r2SCAN meta-GGA run on ordered Si0.5Ge0.375Sn0.125 (P3m1), Al substitutional on Si (next to 4 Si), doped with 25% aluminum finished: density of electronic states g(E) within roughly 0.4 eV on either side of the Fermi level = 0.232 states/eV per atom
DFT-LDA run on ordered In0.5Al0.5P0.5Sb0.5 (P3m1), Pb substitutional on In, 1 out of 9 finished: density of electronic states g(E) within roughly 0.4 eV on either side of the Fermi level = 0.182 states/eV per atom
GGA-PBE run on TaNbN2 (P-6) (remark: doubtful) finished: density of electronic states g(E) within roughly 0.4 eV on either side of the Fermi level = 0.131 states/eV per atom
r2SCAN meta-GGA run on ordered Sn1.5Si1.5Ge2C (Pmm2), As substitutional on Ge (site 4 of 4), doped with 25% arsenic finished: density of electronic states g(E) within roughly 0.4 eV on either side of the Fermi level = 0.248 states/eV per atom
GGA-PBEsol run on YIrAl (Imma), Zn substituting for Al, 25% Zn finished: density of electronic states g(E) within roughly 0.4 eV on either side of the Fermi level = 0.609 states/eV per atom
GGA-PBEsol run on Fe3Sn (Fm-3m), neutral Sn vacancy, 32-atom cell finished: density of electronic states g(E) within roughly 0.4 eV on either side of the Fermi level = 0.765 states/eV per atom, near-EF spin polarization = -26.38 %, net magnetic moment of the simulation cell (spin only) = 54.38 μ_B, maximum atom-resolved spin moment = 2.654 μ_B
WC run on delta-titanium dihydride, Pb substitutional on Ti, 1 out of 8 finished: density of electronic states g(E) within roughly 0.4 eV on either side of the Fermi level = 0.476 states/eV per atom
GGA-PBE run on rock-salt LaAs (Fm-3m) finished: density of electronic states g(E) within roughly 0.4 eV on either side of the Fermi level = 0.161 states/eV per atom
PW91 run on PbSiGeSn (Pmm2) finished: density of electronic states g(E) within roughly 0.4 eV on either side of the Fermi level = 0.084 states/eV per atom
WC run on TiAl3O6 (R3) finished: density of electronic states g(E) within roughly 0.4 eV on either side of the Fermi level = 0.337 states/eV per atom, near-EF spin polarization = 98.48 %, maximum atom-resolved spin moment = 0.771 μ_B
GGA-PBEsol run on Ba2SrSi6 (P-1) finished: density of electronic states g(E) within roughly 0.4 eV on either side of the Fermi level = 0.320 states/eV per atom
GGA-PBEsol run on TaTi3Si4 (Pmmm), neutral vacancy on the Si sublattice (site 1 of 2), supercell size: 32 atoms finished: density of electronic states g(E) within roughly 0.4 eV on either side of the Fermi level = 0.652 states/eV per atom
GGA-PBE run on ZrTi2TaVN5 (Imm2) finished: density of electronic states g(E) within roughly 0.4 eV on either side of the Fermi level = 0.514 states/eV per atom, near-EF spin polarization = 10.79 %, maximum atom-resolved spin moment = 1.017 μ_B
GGA-PBEsol run on rock-salt hafnium mononitride finished: density of electronic states g(E) within roughly 0.4 eV on either side of the Fermi level = 0.285 states/eV per atom
WC run on HfTiC2 (P4/mmm) finished: density of electronic states g(E) within roughly 0.4 eV on either side of the Fermi level = 0.156 states/eV per atom
GGA-PBEsol run on In3Sn (Fm-3m) (remark: doubtful) finished: density of electronic states g(E) within roughly 0.4 eV on either side of the Fermi level = 0.436 states/eV per atom